Formula & Symmetry & System & Theory & Remark & Result \\
\hline
NaSi6 & Cmcm & - & HSE06 hybrid DFT & - & density of states N(E) averaged over approximately EF ± 0.4 eV 0.204 states/eV per atom \\
La2AsSe & P4/mmm & - & HISS & - & calculated band-gap energy 0.0 eV \\
V2FeIr9 & P4/mmm & neutral Ir vacancy (site 1 of 4), 48-atom cell & PBEsol+DMFT & not the ground state & maximum long-time d-shell magnetic moment in the paramagnetic phase 2.122 μ_B; highest instantaneous on-site magnetic moment of the d electrons 2.559 μ_B \\
Zn3Ba4Ge & Pmm2 & Sn_Ge, on 1 of 4 sublattice sites & DFT (PBEsol) & - & substitution energy E_sub -0.2 eV \\
Ti2CSi MAX phase & - & Sn_Si, on 1 of 8 sublattice sites & HSE06 hybrid DFT & - & density of states N(E) averaged over approximately EF ± 0.4 eV 0.304 states/eV per atom \\
Lu7YC3N & Cm & - & r2SCAN meta-GGA & - & volume 20 Å³ per atom \\
SnGeTe3 & - & In_Ge in a sheet, on 1 of 6 sublattice sites & MS1 & doubtful: the average over energy may be far from the value at the Fermi level itself, and can even change the other way & density of states N(E) averaged over approximately EF ± 0.4 eV 0.389 states/eV per atom \\
NbTa5As3P3 & P3m1 & S_P (site 1 of 3), on 1 of 9 sublattice sites & DFT (PBEsol) & - & density of states N(E) averaged over approximately EF ± 0.4 eV 0.190 states/eV per atom \\
CdMg2Se2Te (100) & Cmc21 & 13.0 Å thin film & HSE06 hybrid DFT & - & calculated band-gap energy 3.1 eV \\
Sn2Ni4Ca (101) & I4/mcm & 10.9 Å thin film & r2SCAN+rVV10+SOC & - & density of states N(E) averaged over approximately EF ± 0.2 eV 0.669 states/eV per atom \\
Ga3Ti10As3 & P-62m & Hf_Ti (next to 2 As, 3 Ga and 10 Ti), on 1 of 20 sublattice sites & r2SCAN+rVV10 & - & density of states N(E) averaged over approximately EF ± 0.4 eV 0.671 states/eV per atom \\
MgCa2O3 (001) & Immm & 9.8 Å thin film & DFT (PBEsol) & - & electron affinity 1.2 eV \\
Ni2Nb & I4/mmm & - & r2SCAN meta-GGA & - & density of states N(E) averaged over approximately EF ± 0.2 eV 0.494 states/eV per atom; mean magnitude of the group velocity on the Fermi surface 3.851 10⁵ m/s \\
TiHf5N6 & P-6m2 & Sn_Ti, on 1 of 4 sublattice sites & HSE06 hybrid DFT & - & density of states N(E) averaged over approximately EF ± 0.4 eV 0.206 states/eV per atom \\
TiTa3P4 & C2 & - & PET-OMat-S (machine-learned potential) & - & speed of sound (shear waves, polycrystal) 3.335 km s⁻¹; θD from elastic constants 440.3 K \\
Zr2Ti3VN8 & Cm & - & PET-OMat-S (machine-learned potential) & doubtful: the cell and its end members may not have kept one structure & mixing energy relative to ZrTi2N4 and ZrV2N4 in the Cmcm structure -6.247 meV atom⁻¹ \\